DFT results

| compound | system | theory | remark | trap energy ET − EV for the +1/0 transition, referenced to the Si valence band [eV] |
|---|---|---|---|---|
| threefold-coordinated Si with two O and one Si neighbours and an unpaired dangling bond, near the SiO2/Si(111) interface | within non-crystalline SiO2, 1.4 Å from interface no. 1 | HISS | one site in one model; the same calculation in HSE06 missed its lab check | 0.80 |